{"formula": "Hg2 Mg1 Se3", "sg": "No. 44", "xc": "r2SCAN+U", "bulk modulus B [GPa]": 49}
{"formula": "(102̄)-oriented Ir1 O6 Y2 surface", "sg": "No. 14", "xc": "r²SCAN", "E_vac − E_VBM [eV]": 6.52}